DFT results

1. cubic scandium oxide (No. 206), hydrogen interstitial, charge +1, C1 symmetry, local vibrational mode: the highest of 3, mainly a stretch of O-H: HSE06 at r2SCAN's lattice (remark: rough, as the stretch pulls hard on its neighbours) harmonic frequency 3166 cm-1
2. zinc-blende SiGe, cadmium substituting for silicon, an ordered alloy, charge -2, atom: Si with 4 Ge at 2.37 to 2.41 Å, 3.9 Å from the defect: PBEsol ΔSCF on r2SCAN geometries (remark: such values missed their lab check; one k-point can split like atoms by about 0.3 eV; the frozen core may make Si's shifts 10 to 20% too large) Si 2p binding energy shift with respect to the pristine bulk -0.54 eV
3. isolated neutral Cl–V atom pair, lowest electronic state found, classical scattering, repulsive part of the potential, vs. center-of-mass energy: scalar-relativistic Hartree-Fock (remark: not checked against measurements) momentum transfer cross-section σmt at a collision energy of 100 eV 3.32 Å², momentum transfer cross-section σmt at a collision energy of 300 eV 1.92 Å², momentum transfer cross-section σmt at a collision energy of 1000 eV 0.924 Å², momentum transfer cross-section σmt at a collision energy of 3000 eV 0.415 Å²
4. amorphous In-Ga-Zn oxide (In:Ga:Zn = 2:1:1), In atom (bonded to 6 O; 3.40 Å from the defect) at an O vacancy holding two H (charge 0; as two H on metals; the missing O was bonded to 1 In, 1 Ga and 2 Zn; nearest metals In at 1.9 Å, Ga at 2.0 Å, Zn at 2.1 Å, Zn at 2.2 Å and Zn at 3.6 Å): LAK on r2SCAN geometries (remark: such values missed their lab check, which had only other elements; a learned potential made the glass) ¹¹⁵In quadrupolar coupling constant C_Q -312 MHz